Computed values

PBEsol+DMFT gives NbSSe3Sn in P3m1, no. 156 a long-time d-shell moment in the paramagnet (maximum over sites) of 0.282 Bohr magnetons, a maximum instantaneous local moment of a d shell of 1.710 Bohr magnetons and a quasiparticle mass renormalization of 1.160.